HSE06 predicts that a Bi dopant on a Se site (Bi_Se) in triclinic Ge₄SeS₃ (space group P1̄, No. 2) (chemically ordered alloy) (remark: a charge may not be stable; not checked against measurements) has a zero phonon line (electron capture at charge 0) of 1.09 eV, a relaxation energy (electron capture at charge 0) of 0.27 eV, a mean phonon energy (electron capture at charge 0) of 18 meV, a lower bound on the Huang Rhys factor (electron capture at charge 0) of 14.8, a classical barrier to nonradiative capture (electron capture at charge 0) of 0.62 eV and an emission peak if radiative (electron capture at charge 0) of 0.82 eV.
RPBE//rev-vdW-DF2 predicts that the reaction Mo(N(CH3)2)4* → Mo(CH3NCH2)(N(CH3)2)3* + H* on Mo(321) precovered with 10.8 NH per nm² (1.67 nm² cell) has an energy of the transition state relative to the gas-phase reactant of 1.80 eV.
r2SCAN predicts that Be migration by the vacancy mechanism in ScAl (space group Pm-3m) (on Sc's site, paired with a vacancy of Sc) has a Bader charge of Be (in the lowest state) of 0.10 e, a magnetic moment of Be (in the lowest state) of 0 μB, a relaxation volume (in the lowest state) of -21.7 Å³, a shortest Be-Al distance (in the lowest state) of 2.59 Å and a shortest Be-Sc distance (in the lowest state) of 3.34 Å.
RPBE on r2SCAN geometries predicts that an Os dopant on a Si site (Os_Si) in orthorhombic IrSi (space group Pnma, No. 62) (chemical-potential range limited by precipitation of the pure elements or by vacancies forming spontaneously, without other compounds as competing phases) (remark: not checked against measurements) has a solution energy (Ir-rich, Os from bulk Os) of 2.27 eV and a solution energy (Si-rich, Os from bulk Os) of 3.59 eV.